Simulation summary

According to r2SCAN+rVV10 with HSE06 band edges, W-site Mn in 2H-WSe₂ (remark: a lower state may be missing; less sure for a partly filled d or f shell; this method missed its lab check) has a transition level above valence band (+1/0) of 0.22 eV and a transition level below conduction band (+1/0) of 1.28 eV.

According to r2SCAN+rVV10, EtSH adsorbed on hydroxylated wurtzite ZnO(10-10), with 3.0 terminal OH, 3.0 bridging OH and 3.0 H2O per nm² (coverage 0.75 per nm², intact) (remark: at best metastable, as a reacted form is lower in r2SCAN+rVV10) has a net Bader charge on the adsorbate of 0.01 e and a vacuum level shift on adsorption of -0.09 eV.

At the one-shot HSE06 on r2SCAN+rVV10 orbitals and geometries level, a free-standing (111) film of 3 cation layers cut from monoclinic (P21/c) Hf0.5Zr0.5O2 (Hf and Zr in alternate planes, in-plane lattice relaxed, with areas as cut, bare) (remark: not checked against measurements; the k-mesh can miss a band edge) shows an ionisation energy (mean of both faces) of 7.97 eV, an electron affinity (mean of both faces) of 2.34 eV and a calculated band gap (counting any surface states) of 5.63 eV.

According to r2SCAN, the Hf-vacancy pair (Hf_Si–v_O) in alpha-quartz SiO₂ (net spin 0 μB at charge +2 and 1 μB at charge +1, in a metastable form at charge +2) (remark: a lower electronic state was found; one charge is never the lowest (negative U); such energies were too low in their lab check) has a vertical emission energy if radiative (electron capture at charge +2) of 2.48 eV and a vertical photoionization energy (hole release from charge +2) of 4.13 eV.

At the B2GP-PLYP-D3(BJ)//ωB97X-D3(BJ) level, the GaCl + Br channel of gas-phase GaClBr dissociation (remark: not checked against measurements) shows a bond dissociation energy at 0 K of 1.51 eV.

At the rev-vdW-DF2 on r2SCAN+rVV10 geometries level, the reaction Si-O + H2O → Si-OH + H-O of one molecule with one Si-O bond in BSG oxide with a 4:15 B-to-Si atomic ratio (simulation cell Si₃₀B₈O₇₂) (at one 1.63 Å bond picked as typical, with the attacked Si bonded to 4 O, and the leaving O to 2 Si at an angle of 140° to the bond) (remark: the same calculation in r2SCAN+rVV10 missed its lab check on reaction energies; the glass is a bond-switching model) shows a reaction energy (from the free gas and the empty glass, negative if favourable) of 0.35 eV.

According to r2SCAN, Ag diffusing along the Σ7 (321) grain boundary with symmetric tilt about [1̄11] in face-centred cubic Au (remark: this method missed its lab check) has an activation energy including any defect formation (along [-111]) of 0.74 eV and an activation energy including any defect formation (along [1-45]) of 0.81 eV.

According to r2SCAN-D4//PBE0-D3(BJ), the gas-phase reaction ZnMe(nBu) → ZnMe + nBu (remark: the same calculation in ωB97M-V missed its lab check) has a bond dissociation enthalpy at 298 K of 263.3 kJ/mol.

At the a collision-limit estimate on ωB97M(2)//PBE0-D3(BJ) level, the gas-phase reaction Zn(tBu)Cl → ZnCl + tBu (remark: not checked against measurements) shows a log10 of an upper bound on the high-pressure rate constant in s⁻¹ (200 °C) of -9.9, a log10 of an upper bound on the high-pressure rate constant in s⁻¹ (300 °C) of -4.8 and a log10 of an upper bound on the high-pressure rate constant in s⁻¹ (400 °C) of -1.2.

At the rev-vdW-DF2//r2SCAN+rVV10 level, the reaction SiMe3(NHSiMe3) → SiMe3* + NHSiMe3* (SiMe3(NHSiMe3) = hexamethyldisilazane) on amorphous HfO2 with 6.7 OH per nm² (1.19 nm² cell) (remark: not checked against measurements; a product has no bond to the surface, and might desorb; one patch of a glass that a learned potential made) shows a reaction energy (from the separated reactants to the adsorbed products) of -0.72 eV.

At the r2SCAN level, an unsupported (100) film with a thickness of 0.77 nm, made of NiSi (space group Pnma, no. 62) (12 atomic layers, both faces Si-terminated and cut 0.87 Å above the next Ni layer, with 5.4 N atoms/nm² adsorbed in an ordered layer on the top face) (remark: partly reconstructed from the ideal cut) shows a density of states at the Fermi level (per atom of the conductor) of 0.328 states/(eV atom).

According to PBEsol, Cu on Ta's site next to a vacancy of Ta in Ta (space group Im-3m) (in the lowest form on its migration path) (remark: this method missed its lab check) has a relaxation volume of -13.7 Å³.